HSE run on Sn on Ga's site with added H near the interface of amorphous HfO2 on amorphous InGaZnO4, 1.2 Å into the amorphous InGaZnO4 from interface 1 (remark: one site in one model; shallow levels aren't counted; includes a wider rearrangement of the stack) finished: stable defect charge from VBM to CBM of amorphous InGaZnO4 = 2 e